Computed values

| Formula | System | Functional | Voronoi spin population of the atom [electrons] | Integrated s spin density inside the atomic PAW sphere [electrons] | Atomic p spin population ρ$_{p}$ (PAW sphere) [electrons] | d-projected spin magnetization within the atom's PAW sphere [electrons] |
|---|---|---|---|---|---|---|
| m-hafnium oxide | fluorine–indium defect pair (F$_\text{O}$–In$_\text{Hf}$), charge +1, spin 1/2, on the O site with 3 Hf at a mean 2.08 Å, about C1 symmetry, nucleus: Hf with 7 O at 2.04 to 2.20 Å, 2.14 Å from the atom with the most spin | DFT-HSE06 | -0.015 | -0.001 | -0.001 | -0.016 |